Task: estimate the PBEsol result for In2Al2AsP3 (R3m).
Answer: enthalpy of formation -0.34 eV per atom